Calculated properties

According to r2SCAN+rVV10, Cr3TeI7 (P3m1) has a formation energy of -0.6 eV/atom.
According to r2SCAN, Lu3RhAg2Sn3 (P-62m) has a formation energy of -0.6 eV/atom.
At the r2SCANh level, orthorhombic Cu3BS3 (Cmc21) shows a formation energy of -0.3 eV/atom.
At the r2SCAN level, SrOs2B2 (Fddd) shows a formation energy of -0.2 eV/atom.
At the r2SCAN level, Lu4Ni3O9 (C2/m) shows a formation energy of -2.7 eV/atom.
According to r2SCAN, monoclinic Na2FeO3 (C2/m) has a formation energy of -1.6 eV/atom.
According to r2SCAN+rVV10, rhombohedral CsLaS2 (R3m) has a formation energy of -2.2 eV/atom.
At the PBE level, cubic LiNbCoGa (F-43m) shows a formation energy of -0.3 eV/atom.